Computed values

r²SCAN predicts that a neutral N vacancy in Mg2VN3 [Cc] has a vacancy-induced change in total magnetic moment of 1 μ_B.
r²SCAN gives Zn2RbSb2 [I4/mmm] an incompressibility of 28 GPa.